Simulation summary

Within HSEsol, TiTa2C2 (Immm) (on the lattice of HfTa2C2) is found to have a lowest optical phonon at the zone centre (negative if imaginary) of 138.0 cm⁻¹.